DFT results

[r2SCAN+rVV10//rev-vdW-DF2] HI* → H* + I* on PF3-precovered Ru(0001) (2.9 PF3/nm²), surface cell area 1.02 nm² (remark: the same calculation in rev-vdW-DF2 missed its lab check on clean surfaces' barriers; any barrier to entering the layer is left out; the saddle is mainly another motion than the bond's breaking): energy of the transition state relative to the gas-phase reactant = -1.13 eV
[r2SCAN+rVV10//rev-vdW-DF2] H2O(ads) → OH(ads) + H(ads) on acetylacetonate-covered Mo(110) (2.3 ligands/nm²), 1.75 nm² cell, acac: acetylacetonate (remark: the same calculation in rev-vdW-DF2 missed its lab check on clean surfaces' barriers; the layer has a lower arrangement that the search missed; the barrier may be too high, as the path starts above the reactants' lowest state; any barrier to entering the layer is left out): energy of the transition state relative to the gas-phase reactant = -0.35 eV
[r2SCAN+rVV10//rev-vdW-DF2] elementary step RhCl(CO)2* → Rh(CO)2* + Cl* on H-covered Rh(211) with 11.2 preadsorbed H atoms per nm², surface cell area 1.07 nm² (remark: the same calculation in rev-vdW-DF2 missed its lab check on clean surfaces' barriers; the barrier may be too high, as the path starts above the reactants' lowest state; any barrier to entering the layer is left out; the slab's lower magnetic state isn't used): energy of the transition state relative to the gas-phase reactant = -3.80 eV
[rev-vdW-DF2] Ir(CH2CHCH2)(CO)3* dissociation to Ir(CH2CHCH)(CO)3* + H* on CO/Ir(211) with 7.7 CO species/nm², surface cell area 1.82 nm² (remark: this method missed its lab check on clean surfaces' barriers; only an estimate, as no saddle converged): energy of the transition state relative to the gas-phase reactant = -1.56 eV